Computed values

Calculations on the dissociation of Mo(NH3)(CO)* into Mo(CO)* and NH3* on Mo/N-terminated β-Mo2N(001) with rev-vdW-DF2 yield a Mo-N bond length in the transition state (breaking bond) of 3.16 Å, an absolute value of the transition-state imaginary frequency, frozen slab of 167 cm^-1, a net atomic Bader charges summed over the adsorbate in the transition state of -0.45 e and a ZPE correction to E_a,fwd of -0.10 eV.